DFT results

Q: What does HSE give for Cs2NiRhS4 [P2/c] (-3% uniaxial strain along [010])?
A: The atomic volume is 21.8 A^3/atom.

Q: What does PBEsol+D3(BJ) give for monoclinic Be2F3I [No. 8] (+1.5% [010] uniaxial strain)?
A: The atomic volume is 18.4 A^3/atom.

Q: What does WC give for hexagonal barium fluoride [No. 194] (external pressure of 12 GPa)?
A: The effective mass of electrons is 0.54 m0.

Q: What does r²SCAN give for monoclinic Zr6CN4O [No. 5]?
A: The atomic volume is 12.3 A^3/atom.